First-principles data

1. β-Si3N4(0001) with 6.0 OH and 6.0 NH per nm², one impact of a neutral 25 eV Ar atom, incident along the normal, aimed at a point 0.1 Å from the highest Si atom, on a line that passes 0.96 Å from O 1.2 Å above the top and 1.84 Å from H 1.1 Å above the top, slab at 0 K, depths below the host's highest atom, negative above it: r2SCAN molecular dynamics (remark: the total energy wasn't well conserved; one trajectory, not a mean) kinetic energy of the slab (at 1.2 fs) 0.00 eV, kinetic energy of the slab (at 7.1 fs) 0.00 eV, kinetic energy of the slab (at 13 fs) 0.06 eV, kinetic energy of the slab (at 19.1 fs) 1.60 eV, kinetic energy of the slab (at 20.3 fs) 2.57 eV, kinetic energy of the slab (at 27.1 fs) 8.10 eV
2. clean (100) surface of silicon with buckled dimers in a p(2×2) arrangement, one impact of a neutral 50 eV Ar atom, θ = 30°, impact parameters 0.69 Å to the topmost Si and 1.27 Å to Si at 1.4 Å below the top, T = 0 K, depth z positive into the slab from the highest host atom, z < 0 above it: r2SCAN molecular dynamics (remark: one trajectory, not a mean) kinetic energy of the slab (at 562.3 fs) 10.25 eV, kinetic energy of the slab (at 688.3 fs) 8.97 eV
3. bare Cu(111), one impact of a neutral 25 eV Kr atom, incident along the normal, aimed at a point 0.1 Å from the highest Cu atom, on a line that passes 0.10 Å from Cu at the top and 1.36 Å from Cu 2.1 Å below the top, slab at 0 K, depths below the host's highest atom, negative above it: r2SCAN molecular dynamics (remark: one trajectory, not a mean) kinetic energy of the slab (at 1.3 fs) 0.00 eV, kinetic energy of the slab (at 9.8 fs) 0.00 eV, kinetic energy of the slab (at 18.4 fs) 0.00 eV, kinetic energy of the slab (at 27.1 fs) 0.01 eV, kinetic energy of the slab (at 36.4 fs) 1.82 eV, kinetic energy of the slab (at 38.7 fs) 4.66 eV
4. clean TiN(100) surface, one impact of a neutral 50 eV Ar atom, normally incident, impact parameters 1.08 Å (N, at the top) and 1.12 Å (Ti, 0.2 Å below the top), 0 K, depth zero at the highest host atom, positive inward, negative outward: r2SCAN molecular dynamics (remark: one trajectory, not a mean) kinetic energy of the slab (at 0.8 fs) 0.00 eV, kinetic energy of the slab (at 5 fs) 0.00 eV, kinetic energy of the slab (at 9.2 fs) 0.00 eV, kinetic energy of the slab (at 13.4 fs) 0.03 eV, kinetic energy of the slab (at 17.8 fs) 0.60 eV, kinetic energy of the slab (at 22.9 fs) 6.04 eV
5. fluorinated m-HfO<sub>2</sub>(-111) (18.3 F/nm²), one impact of a neutral 25 eV Ar atom, incident at 30° from the normal, on a line that passes 1.72 Å from F 1.0 Å above the top and 1.09 Å from Hf 0.5 Å below the top, slab at 0 K, depths below the host's highest atom, negative above it: r2SCAN molecular dynamics (remark: one trajectory, not a mean) kinetic energy of the slab (at 227.5 fs) 7.05 eV
6. WSe<sub>2</sub> (monolayer), one impact of a neutral 35 eV Ar atom, incident perpendicular to a 0 K slab, targeted 0.1 Å from the middle of the widest opening between the top atoms, undeflected path passing 1.81 Å from one top Se atom and 1.94 Å from another, depths positive below and negative above the uppermost host atom: r2SCAN molecular dynamics (remark: one trajectory, not a mean) kinetic energy of the slab (at 28.4 fs) 2.60 eV, kinetic energy of the slab (at 36.9 fs) 6.39 eV, kinetic energy of the slab (at 83.9 fs) 12.94 eV, kinetic energy of the slab (at 186 fs) 8.36 eV, kinetic energy of the slab (at 237.3 fs) 9.00 eV, kinetic energy of the slab (at 265.1 fs) 19.13 eV
7. free monolayer of h-BN, one impact of a neutral 25 eV Ne atom, 0° (normal) incidence, 0.71 Å from B and 0.73 Å from N, both at zero depth, 0 K, depth below the topmost host atom, negative for positions above it: r2SCAN molecular dynamics (remark: one trajectory, not a mean) kinetic energy of the slab (at 94 fs) 11.11 eV, kinetic energy of the slab (at 174.8 fs) 11.76 eV
8. uncovered alpha-Al<sub>2</sub>O<sub>3</sub>(0001) surface, one impact of a neutral 50 eV Ar atom, incident along the normal, aimed at a point 0.1 Å from the highest Al atom, on a line that passes 0.10 Å from Al at the top and 1.61 Å from O 0.1 Å below the top, slab at 0 K, depths below the host's highest atom, negative above it: r2SCAN molecular dynamics (remark: one trajectory, not a mean) kinetic energy of the slab (at 0.8 fs) 0.00 eV, kinetic energy of the slab (at 5 fs) 0.00 eV, kinetic energy of the slab (at 9.2 fs) 0.00 eV, kinetic energy of the slab (at 13.4 fs) 0.01 eV, kinetic energy of the slab (at 18.5 fs) 6.28 eV, kinetic energy of the slab (at 19.4 fs) 12.59 eV